Computed values

At the DFT-PBEsol level, intermetallic Ra5ThAu2Hg2 [P4/mmm] shows an enthalpy of formation of -0.36 eV per atom.

According to r²SCAN+rVV10, intermetallic ZrNiAl2 [Cmcm] has a net spin moment of 0.00 Bohr magnetons per atom.

At the HSEsol level, Cr4Ti5GeO18 [P-1] shows a largest local moment of 2.40 Bohr magnetons, a net magnetization of 0.00 T and an energy of the lowest non-ferromagnetic order relative to the ferromagnetic state of -16 meV per magnetic atom.

At the Boltzmann equation in PET-MAD, on a structure that the potential relaxed and DFT didn't level, MgMoO4 (magnesium molybdenum oxide) [P21/c] (temperature: 300) shows a κC/(κP + κC) at 300 K (phonon BTE, ML potential) of 68.90 %, a four-phonon scattering rate normalized to the total rate for heat-carrying phonons at 300 K (BTE with MLP force constants) of 21.6 %, a mean free path above which phonons carry half of the heat at 300 K (Boltzmann transport, machine-learned potential) of 2.1 nm, a lattice thermal conductivity κa at 300 K (Boltzmann transport, ML potential) of 0.88 W/m·K, a κ_lat along the b axis at 300 K from the phonon Boltzmann equation with a machine-learned potential of 0.79 W/m·K and a lattice thermal conductivity along [001] at 300 K obtained by solving the BTE with MLIP force constants of 0.92 W/m·K.

At the G0W0 with spin-orbit coupling level, chalcopyrite ZnGeAs2 [I-42d] shows a theoretical energy band gap of 1.05 eV. Experimentally, it has a band gap of 1.15 eV (chalcopyrite, 300 K).

According to DFT-r2SCAN, V11RuSi4 [I-42m] has an enthalpy of formation of -0.58 eV per atom.

According to DFT-HSE06, Tl2Ca2Pb2Mg3Ge4S16 [I-42d] has a theoretical smallest direct gap of 3.21 eV, a crystallographic density Dx of 4.23 g cm⁻³ and an energy relative to the most stable decomposition products of 43 meV/atom.

At the vdW-DF-cx level, ZrS2 (zirconium sulfide) [P-3m1] shows an enthalpy of formation of -1.62 eV per atom. Measurements on it find a formation enthalpy of -577.4 kJ/mol (hexagonal, 298 K).

According to r²SCAN+DMFT at 600 K with no U on the anions, Mo2P4O15 [P21] has a photon energy at which an insulator's DMFT absorption coefficient reaches 5 μm⁻¹ of 4.0 eV, an α_sol (200 nm film, DMFT) of 10 %, an α_DMFT(λ = 633 nm) of 1.0 per μm and a DMFT reflectance at 633 nm of 8 %.

According to DFT-r2SCAN, LiGaAl2GeAs4 [R3m] has an enthalpy of formation of -0.47 eV per atom.

At the r²SCAN+rVV10 level, NF3·HF [Cm] shows a cell volume per atom of 11.9 Å^3/atom.

According to DFT-HSE06, alpha-GeTe has a theoretical smallest direct gap of 0.96 eV.